First-principles data

wurtzite GaN (space group P63mc), Au on Ga's site, charge 0, spin 1, about Cs symmetry, nucleus: Ga with 4 N at 1.94 to 1.95 Å, 3.24 Å from the atom with the most spin, mean of 2 alike by r2SCAN on HSE06 geometries (remark: the ground state is unsure) => e²qQ/h for ⁶⁹Ga 6.80 MHz, Voronoi spin population of the atom -0.001 electrons